formula  space group  case  method  remark  result
chromium hafnium titanium nitride Cr3HfTi2N6  P3m1, No. 156  Ni replacing Cr (site 1 of 3), site fraction 1/12  HSE06  -  DOS near E_F (about ±0.4 eV) 0.172 states/eV per atom; spin polarization near E_F -10.46 %; total spin moment per cell 31.25 Bohr magnetons; highest spin magnetic moment among all atomic sites 2.609 Bohr magnetons
intermetallic Mn2Al  I4/mmm, No. 139  Re replacing Mn, site fraction 1/18  WC  -  DOS near E_F (about ±0.4 eV) 0.817 states/eV per atom
A15 Nb3Al  -  Pt replacing Al, x_Pt = 25%  HSE06  -  DOS near E_F (about ±0.4 eV) 0.786 states/eV per atom
niobium tungsten molybdenum telluride NbWMo2Te8  P-6m2, No. 187  Se replacing Te (site 1 of 4), site fraction 1/32  r2SCAN  doubtful: the cells may differ in a second way, such as a distortion that only some of them made, so their differences needn't come from the stated change  DOS near E_F (about ±0.4 eV) 0.300 states/eV per atom
titanium molybdenum nitride Ti3MoN2  C2/m, No. 12  -  r2SCAN+SOC  -  DOS near E_F (about ±0.4 eV) 0.552 states/eV per atom
intermetallic Ni3Zn4  P63/m, No. 176  Au replacing Zn (next to 9 Ni and 3 Zn), site fraction 1/16  r2SCAN  -  DOS near E_F (about ±0.4 eV) 0.580 states/eV per atom
yttrium niobium nitride YNbN2  P63/mmc, No. 194  Ta replacing Nb, site fraction 1/8  PBEsol  -  DOS near E_F (about ±0.4 eV) 0.037 states/eV per atom
tin germanide SnGe  Cm, No. 8  Si replacing Ge (site 4 of 4), site fraction 1/16  LDA  -  DOS near E_F (about ±0.4 eV) 0.117 states/eV per atom
intermetallic Y2AuZn7  P-4m2, No. 115  neutral Y vacancy, simulation box of 30 atoms  r2SCAN  -  DOS near E_F (about ±0.4 eV) 0.495 states/eV per atom
Ba4Pd4LiAg3Zn4  R3m, No. 160  -  MGGAC  -  DOS near E_F (about ±0.4 eV) 0.440 states/eV per atom
epsilon-Ti2N  P42/mnm  -  PBEsol  -  DOS near E_F (about ±0.4 eV) 0.503 states/eV per atom
Zr5N2  P-1  -  HISS  -  DOS near E_F (about ±0.4 eV) 0.425 states/eV per atom
211 MAX phase Ti2AlC  -  Sc replacing Ti, site fraction 1/16  HSEsol  -  DOS near E_F (about ±0.4 eV) 0.286 states/eV per atom
magnesium copper oxide MgCu2O3  Pmmn, No. 59  Fe replacing Mg, site fraction 1/8  LDA  doubtful: the cells may be in different spin or electronic states, so their differences needn't come from the stated change  DOS near E_F (about ±0.4 eV) 0.413 states/eV per atom
nickel bismuth selenide NiBiSe  P213, No. 198  neutral Bi on the Ni site, simulation box of 24 atoms  OFR2  -  DOS near E_F (about ±0.4 eV) 0.442 states/eV per atom
intermetallic Mo3Al8  C2/m, No. 12  Pb replacing Al (site 4 of 4), site fraction 1/24  LDA  -  DOS near E_F (about ±0.4 eV) 0.224 states/eV per atom
zirconium nickel antimonide ZrNi2Sb  P63/mmc, No. 194  -  SOGGA  -  DOS near E_F (about ±0.4 eV) 0.611 states/eV per atom
TaSn3S6Se2  -  nanosheet  HSE06  -  DOS near E_F (about ±0.4 eV) 0.125 states/eV per atom
Hf2TiRh2NiAl3  Amm2, No. 38  Pb replacing Al (10-fold site), site fraction 1/9  r2SCAN+SOC  -  DOS near E_F (about ±0.4 eV) 0.410 states/eV per atom
Ga2AlN2As  P3m1, No. 156  -  r2SCAN+D4  -  DOS near E_F (about ±0.4 eV) 0.104 states/eV per atom
barium lanthanum yttrium telluride Ba4La3YTe8  R-3m, No. 166  Sr replacing Ba (site 1 of 2), site fraction 1/8  mBEEF  -  DOS near E_F (about ±0.4 eV) 0.622 states/eV per atom
hafnium titanium indium carbide Hf2Ti4In2C  I4/mmm, No. 139  neutral Ti on the Hf site, simulation box of 36 atoms  HISS  -  DOS near E_F (about ±0.4 eV) 0.591 states/eV per atom
Ta3Mo3CN3  P4mm  -  TM  -  DOS near E_F (about ±0.4 eV) 0.402 states/eV per atom
Y5Pd4In  P4/mmm  Sr substituting for Y (14-fold site), 1 in 20  r2SCAN  -  DOS near E_F (about ±0.4 eV) 0.580 states/eV per atom